Simulation summary

CdAg2GeS4 (space group #31) / HSE06 + spin-orbit coupling / undoped Seebeck coefficient with scattering by density of states (900 K) -977 μV/K
Ba2Sc2(B2O5)(BO3)2 (space group C2/c), electrons / HSE06 + spin-orbit coupling / Seebeck coefficient at 300 K (doping 1e+18 per cm³) -624 μV/K / Seebeck coefficient at 300 K (doping 1e+19 per cm³) -427 μV/K / Seebeck coefficient at 300 K (doping 1e+20 per cm³) -233 μV/K / Seebeck coefficient at 300 K (doping 1e+21 per cm³) -48 μV/K
Ba3As14 (space group #14) / r2SCAN and r2SCAN+rVV10 / static permittivity 15.1
rutile TiO2 (space group #136), n-type carriers / HSE06 + spin-orbit coupling / Seebeck coefficient at 300 K (doping 1e+18 per cm³) -710 μV/K / Seebeck coefficient at 300 K (doping 1e+19 per cm³) -512 μV/K / Seebeck coefficient at 300 K (doping 1e+20 per cm³) -319 μV/K / Seebeck coefficient at 300 K (doping 1e+21 per cm³) -147 μV/K
Sn2Ca5P6 (space group #55) / r²SCAN / rms displacement along one axis at 0 K (Ca) 0.054 Å / rms displacement along one axis at 0 K (Sn) 0.038 Å / rms displacement along one axis at 0 K (P) 0.053 Å
ordered CuIn0.5Al0.5S2 (space group #121), at 600 K / r²SCAN / cubic forces at classical thermal displacements percent of harmonic 29 / four phonon percent of heat carrying phonons scattering 26 / tunnelling percent of conductivity 6
HoOCl (space group P4/nmm) / r²SCAN / strongest infrared line 377 cm-1 / strongest infrared line's intensity 1050 km/mol / total infrared intensity 1624 km/mol / highest polar longitudinal frequency 587 cm-1
GaBe2CuSe4 (space group #121) / r²SCAN / rms displacement at 298 K (Cu, c) 0.108 Å / rms displacement at 298 K (Cu, perpendicular to c) 0.111 Å / rms displacement at 298 K (Be, c) 0.101 Å / rms displacement at 298 K (Be, perpendicular to c) 0.100 Å / rms displacement at 298 K (Ga, c) 0.086 Å / rms displacement at 298 K (Ga, perpendicular to c) 0.089 Å
ReTe2 (space group #2) / HSE06 + spin-orbit coupling / undoped Seebeck coefficient with scattering by density of states (600 K) 460 μV/K / undoped Seebeck coefficient with scattering by density of states (900 K) 360 μV/K
BaMg5Sb4 (space group P-3m1) / r2SCAN+rVV10 and r2SCAN / strongest infrared line 220 cm-1 / strongest infrared line's intensity 1344 km/mol / total infrared intensity 3719 km/mol / highest polar longitudinal frequency 258 cm-1
AgYSi (space group #189), n-type carriers / r2SCAN + spin-orbit coupling (remark: The undoped crystal's own electrons and holes change the coefficient by 10 μV/K or more up to 10²⁰ per cm³ at 300 K, up to 10²¹ at 600 K and up to 10²¹ at 900 K, and the second set's often at heavier doping and lower temperature too. Those values hang on the overlap, and on giving electrons and holes the same relaxation time. r2SCAN can close a real gap. HSE06 gives these bands no gap) / Seebeck coefficient at 600 K (doping 1e+18 per cm³) -15 μV/K / Seebeck coefficient at 600 K (doping 1e+19 per cm³) -15 μV/K / Seebeck coefficient at 600 K (doping 1e+20 per cm³) -20 μV/K / Seebeck coefficient at 600 K (doping 1e+21 per cm³) -31 μV/K
NiSeO3·2H2O (space group P21/c) / r2SCAN+U / highest phonon frequency 3614 cm-1 / highest longitudinal phonon frequency at gamma 3614 cm-1 / mean phonon frequency 855 cm-1 / Debye temperature of the mean phonon frequency 1640 K / widest phonon gap 1473 cm-1 / zero point energy 159.0 meV/atom
β-SbO2 (space group #15), at 600 K / r²SCAN / frequency below which heat is carried in 100 nm grains (50%) 87 cm-1 / frequency below which heat is carried in 100 nm grains (90%) 295 cm-1
V9S8 (space group P1) / r²SCAN / mean phonon frequency 249 cm-1 / Debye temperature of the mean phonon frequency 479 K / widest phonon gap 12 cm-1 / zero point energy 46.4 meV/atom / isochoric specific heat at 298 K 0.521 J/(g K)
ordered Na0.5Li0.5NbO2 (space group #164), at 600 K / r²SCAN / median free path (heat carriers) 9.6 nm / median speed (heat carriers) 4.2 km/s / median lifetime (heat carriers) 2.2 ps
La3FeAlS7 (space group P63) / r2SCAN and HSE06 / largest shear thickness coupling k2 19.5 % / largest clamped film e31f 1.42 C/m² / largest harvesting figure 8.9 GPa
CaHfS3 (space group Pnma), at 600 K / r²SCAN / frequency below which heat is carried in 100 nm grains (50%) 49 cm-1 / frequency below which heat is carried in 100 nm grains (90%) 148 cm-1
NbCaSi2O7 (space group #5) / HSE06 / electronic permittivity 3.26 / refractive index 1.81 / birefringence 0.031 / reflectance below the gap 0.082 / electronic polarisability 13.7 Å³ per formula unit
SrPo (space group #225) / r2SCAN + spin-orbit coupling / undoped Seebeck coefficient with scattering by density of states (600 K) 231 μV/K / undoped Seebeck coefficient with scattering by density of states (900 K) 117 μV/K
IrLaBa3O6 (space group #167), n-type carriers / r2SCAN + spin-orbit coupling / Seebeck coefficient at 600 K (doping 1e+18 per cm³) -640 μV/K / Seebeck coefficient at 600 K (doping 1e+19 per cm³) -442 μV/K / Seebeck coefficient at 600 K (doping 1e+20 per cm³) -247 μV/K / Seebeck coefficient at 600 K (doping 1e+21 per cm³) -78 μV/K
HfGeSe (space group P4/nmm) / r²SCAN / mean phonon frequency 158 cm-1 / Debye temperature of the mean phonon frequency 304 K / widest phonon gap 0 cm-1 / zero point energy 29.4 meV/atom / isochoric specific heat at 298 K 0.215 J/(g K)
Ru2MgO6 (space group #150), at 600 K / r²SCAN / lattice thermal conductivity (a) 7.4 W/(m K) / lattice thermal conductivity (b) 7.4 W/(m K) / lattice thermal conductivity (c) 8.9 W/(m K)
In3ZnAsSe4 (space group #1) / r2SCAN+rVV10 and r2SCAN (remark: signs depend on the cell's orientation) / piezoelectric strain coefficient (d11) -0.3 pC/N / piezoelectric strain coefficient (d12) 1.6 pC/N / piezoelectric strain coefficient (d13) -1.9 pC/N / piezoelectric strain coefficient (d14) 3.4 pC/N / piezoelectric strain coefficient (d15) 1.2 pC/N / piezoelectric strain coefficient (d16) 0.9 pC/N
PbCuTe2O7 (space group Pbcm) / r²SCAN (remark: has imaginary modes; without LO-TO splitting) / top optical phonon 794 cm⁻¹
InLaO3 (space group #185), at 600 K / r²SCAN / median free path (heat carriers) 69 nm / median speed (heat carriers) 2.8 km/s / median lifetime (heat carriers) 23 ps
Ca4O9P2 (space group #4) / r²SCAN (remark: signs depend on the cell's orientation) / piezoelectric stress coefficient (e14) 0.07 C/m² / piezoelectric stress coefficient (e16) -0.17 C/m² / piezoelectric stress coefficient (e21) -0.14 C/m² / piezoelectric stress coefficient (e22) 0.03 C/m² / piezoelectric stress coefficient (e23) 0.00 C/m² / piezoelectric stress coefficient (e25) -0.05 C/m²
ZrCaSi2O7 (space group #5), hole carriers / HSE06 + spin-orbit coupling / Seebeck coefficient at 300 K (doping 1e+18 per cm³) 712 μV/K / Seebeck coefficient at 300 K (doping 1e+19 per cm³) 514 μV/K / Seebeck coefficient at 300 K (doping 1e+20 per cm³) 318 μV/K / Seebeck coefficient at 300 K (doping 1e+21 per cm³) 138 μV/K
CsCuO2 (space group Cmcm) / r²SCAN / vibrational free energy (50 K) 54 meV/atom / vibrational free energy (100 K) 49 meV/atom / vibrational free energy (200 K) 31 meV/atom / vibrational free energy (298 K) 4 meV/atom / vibrational free energy (600 K) -115 meV/atom / vibrational free energy (1000 K) -329 meV/atom
BiAgOTe (space group #129) / r²SCAN / rms displacement at 298 K (Ag, c) 0.131 Å / rms displacement at 298 K (Ag, perpendicular to c) 0.130 Å / rms displacement at 298 K (Bi, c) 0.108 Å / rms displacement at 298 K (Bi, perpendicular to c) 0.150 Å / rms displacement at 298 K (O, c) 0.099 Å / rms displacement at 298 K (O, perpendicular to c) 0.098 Å
Au3Cs5H (space group #140) / r²SCAN / mean on site force constant (Cs) 19 N/m / mean on site force constant (Au) 21 N/m / mean on site force constant (H) 18 N/m
NdCdGa (space group P-62m), electrons / HSE06 / Seebeck coefficient at 300 K (doping 1e+18 per cm³) -13 μV/K / Seebeck coefficient at 300 K (doping 1e+19 per cm³) -13 μV/K / Seebeck coefficient at 300 K (doping 1e+20 per cm³) -12 μV/K / Seebeck coefficient at 300 K (doping 1e+21 per cm³) -14 μV/K
AlBaNaS3 (space group #62) / r²SCAN (remark: without LO-TO splitting) / top optical phonon 517 cm⁻¹